Simulation summary

When a neutral Zn vacancy in chalcopyrite ZnGeP2 [I-42d] (32-atom cell) is calculated with DFT (r2SCAN), the mean outward NN displacement Δr around the defect is -0.125 Å and the maximum host-atom displacement is 0.132 Å.